First-principles data

Crystal	Symmetry	Theory	Remark	Result
EuScF5	Immm	DFT (r2SCAN)	the magnetic order is undecided	max. atomic moment 6.72 μ_B; magnetisation μ0M 0.66 T; E(lowest non-FM order) − E(FM) 0.0 meV per magnetic atom
MoS2: monolayer MoS2 with 2 Ni and 1 Re added, and 1 Mo and 1 S removed, structure 88ca0f	-	our DFT code (PBEsol)	-	net change in energy since the start 0.01 eV
BaRuGe₃ (100) surface	I4mm, tetragonal	DFT (r2SCAN)	-	surface energy γ 0.83 J m-2
Y2ThCu4	P-1	DFT (r2SCAN)	-	ρ 7.76 g/cc; energy relative to competing phases 80 meV atom⁻¹; cohesive energy Ec 4.39 eV per atom; density of states at the Fermi level 0.76 per eV per atom
Sb solute in (001)-oriented Si in contact with Cl at Δμ = −0.43 eV	-	VASP (PBE)	-	surface energy γ 0.785 J m-2; potential at the clearing threshold -0.867 eV; surface stress (mean) 0.145 N/m; absolute chemical potential offset from the nearest phase boundary 0.44 eV
CeIr₂Zn₂	I4/mmm, tetragonal	DFT (r2SCAN)	-	ρ 11.80 g/cc; energy relative to competing phases 109 meV atom⁻¹; cohesive energy Ec 4.73 eV per atom; density of states at the Fermi level 0.67 per eV per atom
ScAl₃O₆	R3, rhombohedral	DFT (r2SCAN)	-	ρ 4.00 g/cc; energy relative to competing phases 56 meV atom⁻¹; cohesive energy Ec 6.57 eV per atom
Al Σ5(210) grain boundary co-doped with Cu and Sc	-	our DFT code (PBE)	-	grain boundary energy per unit area 0.022 J m-2; solute segregation energy -0.565 eV per solute; grain boundary excess length 1.19 angstrom